Simulation summary

[PBE+D3(BJ)] rhombohedral MoTeSe (R3m): C33 = 62.11 GPa, C44 = 27.64 GPa, polycrystalline Poisson's ratio ν (Hill average) = 0.202
[r²SCAN+rVV10] Hf2CN (C2/m): calculated band gap E_g = 0.00 eV
[PBEsol+D3(BJ)] monoclinic Al3P2As (Cm): calculated band gap E_g = 1.65 eV
[MACE-MPA-0 (machine-learned potential)] Mg3AsP (P-3m1), 2 + 2 superlattice: heat of formation = -0.60 eV atom⁻¹
[r2SCAN meta-GGA] orthorhombic SrLaPd4Ge4 (Pmmn), (2,2) superlattice: heat of formation = -0.81 eV atom⁻¹
[PBE+D3(BJ)] hexagonal ordered W0.5Mo0.5S2 (P-6m2): heat of formation = -0.99 eV atom⁻¹
[B3LYP] tetragonal Sr2ZrTiO6 (P4/mmm), (2,2) superlattice: calculated band gap E_g = 3.54 eV
[DFT (PBEsol)] monoclinic ordered Ba0.5Sr0.5O2 (C2/m), (2,2) superlattice: crystal density = 4.182 g/cm^3, mean nearest-neighbor separation = 1.841 angstrom, lattice parameter along the a axis = 8.145 angstrom, b lattice parameter = 5.581 angstrom, c-axis length = 10.09 angstrom, β angle of the conventional unit cell = 90.02 deg